Calculated properties

- CaAg2Cu9 (C2/m), neutral Cu vacancy (site 3 of 3), 36-atom cell: HSEsol average DOS within approximately ±0.4 eV of the Fermi level 0.259 states/eV per atom
- cubic CaYAuGe (calcium yttrium gold germanide) (F-43m), (110) facet, 5.0 Å thick: r2SCAN+SOC ionisation energy 3.3 eV
- hexagonal magnesium cyanamide (MgCN2) (P63/mmc), (11-20) facet, 8.1 Å thick: SCAN+rVV10 electron affinity χ 1.8 eV
- FeCo7 (Fm-3m), Ni substituting for Fe, 1 in 4: DFT-r2SCAN average DOS within approximately ±0.4 eV of the Fermi level 0.734 states/eV per atom, spin polarization P close to the Fermi level -66.82 %, net spin magnetisation per cell 60.3 μ_B, maximum local spin moment 2.932 μ_B
- tetragonal La3Ni2N3P2 (I4/mmm), neutral N self-interstitial, pure-element reservoirs, 50-atom supercell: SG4 (remark: doubtful: it includes the strain energy of another functional's geometry) formation enthalpy 0.1 eV
- monoclinic Cs2ZnSnTe2Se2 (C2): r2SCAN+D3(BJ)+SOC directionally averaged hole effective mass (harmonic mean) 0.542 m_0, energy of mixing ΔE_mix (reference states: Cs2ZnSnTe4 and Cs2ZnSnSe4, both in space group I-42m) 15.83 meV/atom
- tetragonal intermetallic Fe7Pt6Pd (P4/mmm): MACE-MPA-0 (machine-learned potential) bulk modulus B 199 GPa
- rhombohedral intermetallic Au2AgZn4(10-11) surface (R-3m), 7.4 Å thick: DFT-PBEsol work function φ 4.4 eV
- red lead (Pb3O4), Pb-site Hf (6-fold site), 1/12 substitution: DFT-r2SCAN (remark: doubtful: two programs disagree under PBEsol) energy of substitution -7.9 eV
- orthorhombic BeZn3Se2S2 (Cmm2): DFT-PBEsol bulk modulus B 75 GPa
- orthorhombic intermetallic Mo2RhNi(110) surface (Pmmm), 6.6 Å thick: DFT-r2SCAN ⟨d_NN⟩ 2.564 Å, film thickness (nucleus to nucleus) 4.354 Å, separation of the closest pair of atoms 2.475 Å
- CoAlF6 (R-3), (10-10) surface, 7.2 Å film: DFT-PBEsol average DOS within approximately ±0.2 eV of the Fermi level 0.356 states/eV per atom, spin polarization P close to the Fermi level -100 %, maximum local spin moment 3.043 μ_B
- LaMo11Ir4 (Immm), close pair: optB88-vdW (remark: doubtful: the cell's symmetry or starting geometry may have kept it from a lower structure) average DOS within approximately ±0.4 eV of the Fermi level 1.159 states/eV per atom
- rhombohedral V5Al2C3 (vanadium aluminum carbide) (R-3m): DFT-HSE06 average DOS within approximately ±0.4 eV of the Fermi level 0.372 states/eV per atom
- monoclinic intermetallic La3Al4Sn2 (C2/m): SevenNet-0 (machine-learned potential) formation enthalpy -0.6 eV atom⁻¹
- ordered W0.5Mo0.5S0.5Se1.5, neutral missing Se atom (site 1 of 3) in a sheet, 36-atom supercell: HISS calculated widest band gap in the vicinity of the Fermi level 1.704 eV, calculated E_LUMO − E_HOMO 1.704 eV
- Sc5CSe4 (I4/m), Br substituting for Se, 1 in 12: GAM average DOS within approximately ±0.4 eV of the Fermi level 0.509 states/eV per atom
- rhombohedral SrCaNF(11-20) surface (R3m), 10.8 Å thick: DFT-PBEsol electron affinity χ 1.7 eV
- monoclinic intermetallic TiNi3 (C2/m): DFT-PBEsol (remark: doubtful: the average over energy may be far from the value at the Fermi level itself, and can even change the other way) average DOS within approximately ±0.4 eV of the Fermi level 0.352 states/eV per atom
- orthorhombic intermetallic Ca4AuGa3 (Pmm2): HISS average DOS within approximately ±0.4 eV of the Fermi level 0.492 states/eV per atom
- tetragonal Ti5ZnSb2 (titanium zinc antimonide) (I4/mcm), (101) facet, 6.9 Å thick: DFT-HSE06 (remark: doubtful: it includes the strain energy of another functional's geometry) γ_surf 1.7 J m-2
- Au3Ag2Sn2 (C2/m), (001) surface, 12.7 Å film: DFT-r2SCAN (remark: doubtful: it includes the strain energy of another functional's geometry) γ_surf 0.7 J m-2
- tetragonal intermetallic Ba5AuAg4(110) surface (P4/mmm), 5.6 Å thick: HISS calculated band gap E_g 0.0 eV
- tetragonal ordered Zr0.8Ti0.2Zn(101) surface (P4/mmm), 12.7 Å thick: vdW-DF-cx calculated band gap E_g 0.0 eV